DFT results

Q: What does r2SCAN+U give for MnP2O6 (C2/c) (at 300 K)?
A: The 3rd-order/2nd-order force ratio in percent for thermal displacements with classical statistics is 13, the percentage contribution of four-phonon processes to the scattering of heat-carrying phonons is 18 and the coherences' conductivity κ_C as a percentage of total lattice thermal conductivity is 10.

Task: estimate the r²SCAN result for Cs2TiGe3O9 (P63/m) (at 600 K).
Answer: 3rd-order/2nd-order force ratio in percent for thermal displacements with classical statistics 24, percentage contribution of four-phonon processes to the scattering of heat-carrying phonons 25 and coherences' conductivity κ_C as a percentage of total lattice thermal conductivity 50

Q: What does r2SCAN+rVV10 give for Al4InSb5 (Imm2) (at 600 K)?
A: The 3rd-order/2nd-order force ratio in percent for thermal displacements with classical statistics is 24, the percentage contribution of four-phonon processes to the scattering of heat-carrying phonons is 23 and the coherences' conductivity κ_C as a percentage of total lattice thermal conductivity is 2.

Q: What does r2SCAN+rVV10 give for F4Sn (I4/mmm) (at 600 K)?
A: The 3rd-order/2nd-order force ratio in percent for thermal displacements with classical statistics is 26, the percentage contribution of four-phonon processes to the scattering of heat-carrying phonons is 24 and the coherences' conductivity κ_C as a percentage of total lattice thermal conductivity is 17.